Task: estimate the r2SCAN+rVV10 result for the etch step (*O)3Si(OH) + HF(g) + MeOH(g) → (*O)3SiF + CH3OH(g) + H2O(g) (HF replacing OH, with MeOH as the proton's relay) on amorphous SiO₂ with an OH coverage of 4.1 nm⁻² (at a site where one Si atom starts bonded to O at 1.59, O at 1.61, O at 1.64, O at 1.65 Å, 1.45 nm² cell) (remark: one patch of a glass that a learned potential made; one site of one small amorphous model; the surface is metastable, as it has a lower form).
Answer: zero-point correction to the activation barrier (from the adsorbed state) 0.01 eV, zero-point correction to the transition-state energy (relative to the separated reactants) 0.15 eV, zero-point correction to the co-adsorption energy of both molecules before reaction 0.14 eV and zero-point correction to the reaction energy (from the separated reactants to the separated products) 0.00 eV